{"compound": "NaAgLiSb", "space_group": "P6₃mc", "method": "WC", "lowest optical phonon frequency at Γ (imaginary shown as negative) [1/cm]": 51.75}